Computed values

With ωB97X-D3(BJ), we obtain for gaseous NiHBr (name: bromohydridonickel) a Ni-H distance of 1.513 Å, a Ni-Br distance of 2.255 Å and a Br-Ni-H angle of 150 degrees.